DFT results

Compound  Space group  Theory  Density [g/cm^3]  E_hull (compound itself excluded from the hull) [meV per atom]  Density of states at the Fermi level [per eV per atom]
monoclinic PtNb2Te6  #12  vdW-DF-cx  8.26  32  0.45